First-principles data

Calculations on Si-site Ga in barium thiosilicate (P21/m, No. 11) (1 of 4 replaced) with DFT (r2SCAN) (remark: doubtful) yield a net spin magnetisation per cell of 0.925 Bohr magnetons.